Within r2SCAN, tetragonal RuPd intermetallic (P4/mmm) is found to have a formation energy from the elements of 0.29 eV per atom. monoclinic NbMoRu3Co3 intermetallic (Pm) was studied in PBE, where its formation energy from the elements equals -0.10 eV per atom. rhombohedral ZnSnO3 (zinc tin oxide) (R32) was studied in vdW-DF-cx (remark: doubtful: it includes the strain energy of another functional's geometry), where its formation energy from the elements equals -1.61 eV per atom. Within PBE, cubic Sn2BiTaO6 (tin bismuth tantalum oxide) (Fm-3m) is found to have a formation energy from the elements of -1.47 eV per atom. Within PBE, trigonal TiTa5C6 (titanium tantalum carbide) (P-3m1) (remark: doubtful: it includes the strain energy of another functional's geometry) is found to have a formation energy from the elements of -0.72 eV per atom. Within rSCAN, monoclinic YSc4InN6 (yttrium scandium indium nitride) (C2/m) (remark: doubtful: it includes the strain energy of another functional's geometry) is found to have a formation energy from the elements of -1.77 eV per atom. Within PET-MAD-S 1.6 (machine-learned potential), a sheet of NbSnS4 is found to have a formation energy from the elements of -0.62 eV per atom. Within PBE, tetragonal SrFe3Ge (strontium iron germanide) (P4/nmm) is found to have a formation energy from the elements of 0.13 eV per atom. Within LDA, trigonal Ni3Co5SiGe3 (P3m1) (remark: doubtful: it includes the strain energy of another functional's geometry) is found to have a formation energy from the elements of -0.32 eV per atom. tetragonal ordered Sn0.1Si0.9 (I-4m2) was studied in PET-MAD-S 1.6 (machine-learned potential), where its formation energy from the elements equals 0.06 eV per atom. Within WC, TiWTe8 (P422) is found to have a formation energy from the elements of -0.17 eV per atom. monoclinic Ga2Al2SnO8 (gallium aluminum tin oxide) (C2/m) was studied in r²SCAN+D3(BJ), where its formation energy from the elements equals -2.51 eV per atom. Within PBE, monoclinic Ag5NiSn2 intermetallic (Pm) (remark: doubtful: it includes the strain energy of another functional's geometry) is found to have a formation energy from the elements of 0.04 eV per atom. WMoS2Se2 (P3m1) was studied in SCAN (remark: doubtful: it includes the strain energy of another functional's geometry), where its formation energy from the elements equals -0.74 eV per atom. trigonal ordered Hg0.5Zn0.5Te (P3m1) was studied in PBE+D3(BJ), where its formation energy from the elements equals -0.20 eV per atom. orthorhombic ordered Hf0.5Zr0.5O2 (Pmmn) was studied in optB86b-vdW (remark: doubtful: it includes the strain energy of another functional's geometry), where its formation energy from the elements equals -3.72 eV per atom. Within PBE, tetragonal VO2 (vanadium oxide) (I4_1/amd) is found to have a formation energy from the elements of -2.33 eV per atom. As measured, VO2 (P21/c) has a formation enthalpy of -713 kJ/mol (298 K). hexagonal LaCu2 intermetallic (P6/mmm) was studied in rSCAN, where its formation energy from the elements equals -0.20 eV per atom. rhombohedral LaTlAsCl (R3m) was studied in PET-OMAD-S (machine-learned potential), where its formation energy from the elements equals -1.22 eV per atom. trigonal TiCoNiSi6 (titanium cobalt nickel silicide) (P3m1) was studied in PBE (remark: doubtful: it includes the strain energy of another functional's geometry), where its formation energy from the elements equals -0.37 eV per atom. Within r2SCAN, orthorhombic Ba2CoVO6 (barium cobalt vanadium oxide) (Pmm2) (remark: doubtful: it includes the strain energy of another functional's geometry) is found to have a formation energy from the elements of -2.52 eV per atom. Within SevenNet-0 (machine-learned potential), tetragonal BaPbSn2O6 (barium lead tin oxide) (P4_2/mcm) is found to have a formation energy from the elements of -1.82 eV per atom. Within PET-OMat-S (machine-learned potential), rhombohedral ordered Ga0.5Al0.5N (R3m) is found to have a formation energy from the elements of -0.98 eV per atom. Within rev-vdW-DF2, hexagonal FeTaTe4 (iron tantalum telluride) (P-6m2) is found to have a formation energy from the elements of -0.18 eV per atom.